Simulation summary

With PBEsol, we obtain for Zn substituting for Co (13-fold site) in Ti5Co4Pd [P4/mmm] (1 in 16) a substitutional energy of 0.6 eV.